pristine W(100), one impact of a neutral 25 eV He atom, incident along the normal, on a line that passes 1.18 Å from W at the top and 1.79 Å from W at the top, slab at 0 K by r2SCAN molecular dynamics (remark: one trajectory, not a mean) -> final kinetic energy of the scattered He atom 7.10 eV, retained energy fraction of reflected He 28.4 %, final polar angle of the scattered He atom relative to the surface normal 20 °, total scattering angle of reflected He with respect to the incident beam direction 160 °